DFT results

[HSE06 hybrid DFT] ordered K₀.₅Na₀.₅SnF₃ (space group R3): computed band gap = 5.1 eV
[HSE06 hybrid DFT] V3OF11 (space group Pc): computed band gap = 3.7 eV
[HSE06 hybrid DFT] Sc₂Rh₂O₇ (space group Fd3̄m): computed band gap = 0.8 eV
[HSE06 hybrid DFT] BaCu₆Ge₂S₈ (space group Pbcm): computed band gap = 2.1 eV
[HSE06 hybrid DFT] CsFeS2 (space group Immm): computed band gap = 2.5 eV
[r2SCAN meta-GGA] Sc₄GePSe₂ (space group P2/m): computed band gap = 0.0 eV
[HSE06 hybrid DFT] KAu(NO₃)₄ (space group P2₁/c): computed band gap = 3.9 eV
[HSE06 hybrid DFT] Li₃Ca₂US₆ (space group C2/m): computed band gap = 3.0 eV
[HSE06 hybrid DFT] C₁₀H₆OS₂ (space group P2₁2₁2₁): computed band gap = 3.2 eV
[r2SCAN+rVV10] C5H11NO5S (space group P-1): computed band gap = 5.7 eV
[HSE06 hybrid DFT] CaFeP₂O₇ (space group P1̄): computed band gap = 4.3 eV
[HSE06 hybrid DFT] LiCdN (space group R3m): computed band gap = 0.0 eV
[r2SCAN meta-GGA] Sc₄SiTe₃ (space group I4/mmm): computed band gap = 0.0 eV
[HSE06 hybrid DFT] KNa₂PO₃S (space group Cm): computed band gap = 5.4 eV
[HSE06 hybrid DFT] RaNpO3 (space group Imma): computed band gap = 3.6 eV
[HSE06 hybrid DFT] half-Heusler HfIrBi: computed band gap = 0.1 eV
[r2SCAN+U+rVV10] Mo₂OF₈ (space group C2/m): computed band gap = 1.1 eV
[HSE06 hybrid DFT] KOsP (space group P4/nmm): computed band gap = 0.0 eV
[r2SCAN meta-GGA] TiZn₃ (space group Pmmn): computed band gap = 0.0 eV
[r2SCAN+rVV10] RbMgScCl₆ (space group P3̄1c): computed band gap = 4.6 eV
[HSE06 hybrid DFT] KSrReH₉ (space group Pnma): computed band gap = 0.0 eV
[HSE06 hybrid DFT] MnSb4Se7 (space group C2/m): computed band gap = 0.7 eV
[r2SCAN meta-GGA] Ag₃PO₄ (space group I4̄2m): computed band gap = 0.5 eV
[HSE06 hybrid DFT] RbNbF5 (space group C2/c): computed band gap = 2.3 eV
[HSE06 hybrid DFT] TlBa2O3Br (space group P4/nmm): computed band gap = 1.0 eV
[HSE06 hybrid DFT] ErP₅O₁₄ (space group C2/c) (remark: 4f levels left out): computed band gap = 7.5 eV
[r2SCAN meta-GGA] Ti₃VNi₂ (space group Pmma): computed band gap = 0.0 eV
[r2SCAN meta-GGA] SnP2N4 (space group Cmm2): computed band gap = 3.3 eV
[HSE06 hybrid DFT] C₁₂H₃₃F₁₂N₆NaO₁₂Si₂ (space group P1̄): computed band gap = 6.2 eV
[HSE06 hybrid DFT] Cs₃YU₂Se₆ (space group C2/m): computed band gap = 1.1 eV
[HSE06 hybrid DFT] SrAu₂F₁₂ (space group P4̄m2): computed band gap = 3.9 eV
[HSE06 hybrid DFT] Cu₅MgO₈ (space group F4̄3m): computed band gap = 2.2 eV